A (100)-oriented surface of orthorhombic MgGeN₂ (8.3-Å-thick slab) was studied in PBE, where its electron affinity equals 3.58 eV.
A 2D slab of monoclinic ordered Bi₂Se₀.₅S₂.₅ (Pm) (1 layer thick) was studied in PET-OMAD-S+D3(BJ) (machine-learned potential), where its cleavage energy equals 0.57 J/m2.
Within PBEsol, tetragonal ordered Hf₀.₅Ti₀.₅SiO₄ (I4̄m2) is found to have a lattice constant a of 6.450 Å and a lattice constant c of 5.915 Å.
Within r2SCAN, O-site F (F_O) (site 2 of 2) in monoclinic Na₂LiRh₃O₆ (C2/m) (1 out of 18) is found to have a net spin moment of the cell of 1 μB and a largest spin moment on one atom of 0.479 μB.
trigonal ordered W₀.₇₅Mo₀.₂₅S₁.₇₅Se₀.₂₅ (P3m1) was studied in LDA, where its computed widest gap near the Fermi level equals 0.742 eV and its computed gap between filled and empty levels equals 0.742 eV.
Within r2SCAN, the neutral Pb vacancy (V_Pb) in beta-LiPb (32-atom host supercell, Pb-rich regime) (remark: doubtful) is found to have a formation energy of 0.65 eV.
Within PBE, a 2D slab of BiSb₃Te₆ is found to have an electron affinity of 4.22 eV.
Within PBE, trigonal HgSe (P3₂21) is found to have a lattice constant a of 4.585 Å and a lattice constant c of 9.979 Å.